Simulation summary

intermediate in the aqueous cleavage of the Si-B bond of Si(OH)3-BH3⁻ (a cluster model of boron-doped silicon) by HF, 3 further explicit waters, etchant at 1 mol/L, direct path with no adduct; at this point: with the bond whole | ωB97M-V/SMD//B3LYP-D4 | WBI(Si–B_leaving): 0.36 | partial charge on the central Si from IAO population analysis: 1.85 e | IAO atomic charge on the departing B atom: -0.37 e